{"formula": "C40 NbSi₂", "xc": "r2SCAN", "room-temperature resistivity [μΩ cm]": 31.5, "measured": "resistivity = 50.4 μΩ cm (bulk material, depends strongly on preparation)"}